Simulation summary

r²SCAN predicts that N interstitial in a TiN(001)/monoclinic HfO2(010)/TiN(001) stack containing 3.7 additional O per nm² (N = 9.4×10¹³ cm⁻², 1.7 Å from the electrode's outermost plane at interface 1) (remark: one site in one model; not checked against measurements) has a defect formation energy for electrons exchanged with the electrode Fermi level, with respect to N2 molecules of 1.34 eV.

r²SCAN gives interstitial H in a stack of monoclinic HfO2(001) between TaC(001) electrodes (9.1 Å from the electrode's outer plane at interface 1, in the monoclinic HfO2, 7.5×10¹³ per cm²) (remark: one site in one model; only one void was searched; not checked against measurements) a defect formation energy for electrons exchanged with the electrode Fermi level, with respect to H2 molecules of 0.64 eV.